DFT results

At the LAK on r2SCAN geometries level, an O atom (of a hydroxyl; neighbours In at 2.15 Å (which has 6 O), Zn at 2.25 Å (5 O), In at 2.31 Å (6 O); H at 0.975 Å; 0.97 Å from the defect) at interstitial H (charge -1; as a hydroxyl; nearest metals Ga at 2.7 Å, In at 2.8 Å, In at 2.8 Å, Zn at 2.9 Å and In at 2.9 Å) in a-InGaZnO4 (remark: such values missed their lab check; a learned potential made the glass; it may ionize in a larger cell; metals trap two of the electrons, and in HSE06 such forms are almost never as stable as charge +1) shows an electric quadrupole coupling constant C_Q of the O-17 nucleus of -5.92 MHz and an EFG asymmetry parameter η of 0.48.